Calculations on NH adsorbed at the bare (110) facet of RuAl (associative (non-dissociative) adsorption at 1.00 nm⁻²) with rev-vdW-DF2 yield a shortest bond from adsorbate N to surface Ru of 2.03 Å.

Calculations on SiHN(C(CH3)(NCH3))(CH3) adsorbed on the Ru(10-15) surface with rev-vdW-DF2 (remark: some starts fell apart, so it may be short-lived) yield a shortest N–Ru bond length between adsorbate and surface of 2.08 Å, a shortest C–Ru bond length between adsorbate and surface of 2.13 Å, a shortest Si–Ru bond length between adsorbate and surface of 2.39 Å, a shortest H–Ru bond length between adsorbate and surface of 1.72 Å, a longest intra-adsorbate C-N bond length of 1.48 Å and a C–C bond length in the adsorbate of 1.51 Å.